Crystal  Symmetry  Case  Theory  Result
TaPd₅  Cmmm  biaxially strained by +0.8% in the (010) plane  HSE12s+SOC  near-Fermi-level density of states (DOS, window half-width ≈ 0.2 eV) 0.372 states/eV per atom; strain-induced change in total energy 1.542 meV atom⁻¹; mean biaxial stress (tension positive) 1.951 GPa
Ti₃Co₂Ga  P4/mmm  -  MS-B86bl  near-Fermi-level density of states (DOS, window half-width ≈ 0.2 eV) 0.934 states/eV per atom
ReRu₂  P6₃/mmc  -  HSE  near-Fermi-level density of states (DOS, window half-width ≈ 0.2 eV) 0.560 states/eV per atom
Mn₂CoSn  F4̄3m  biaxially strained by -2% in the (111) plane  WC  near-Fermi-level density of states (DOS, window half-width ≈ 0.2 eV) 1.318 states/eV per atom; average Fermi velocity 2.101 10⁵ m/s
Hf₈Pd  I4/mmm  -  GGA-PBEsol  near-Fermi-level density of states (DOS, window half-width ≈ 0.2 eV) 1.164 states/eV per atom; elastic constant C11 176.0 GPa; elastic constant C12 76.12 GPa; elastic constant C13 99.77 GPa; elastic constant C33 139.4 GPa; elastic constant C44 63.04 GPa
Rh₃NiGa₂  Cmmm  -  HISS  near-Fermi-level density of states (DOS, window half-width ≈ 0.2 eV) 0.159 states/eV per atom; spin polarization around the Fermi energy -21.89 %; max. atomic spin moment m_s 1.415 Bohr magnetons
TiAlSe  P4/nmm  -  HSE  near-Fermi-level density of states (DOS, window half-width ≈ 0.2 eV) 0.505 states/eV per atom; elastic constant C11 113.2 GPa; elastic constant C12 157.2 GPa; elastic constant C13 59.20 GPa; elastic constant C33 190.0 GPa; elastic constant C44 53.13 GPa
Lu₃HfPd₄  Cm  -  HSE  near-Fermi-level density of states (DOS, window half-width ≈ 0.2 eV) 0.439 states/eV per atom